At the r2SCAN meta-GGA level, ScCe2Li3Se6 (#12) shows an average Bader volume of Li of 4.2 Å3, an average Bader volume of Ce of 20.8 Å3, an average Bader volume of Sc of 11.1 Å3 and an average Bader volume of Se of 37.1 Å3.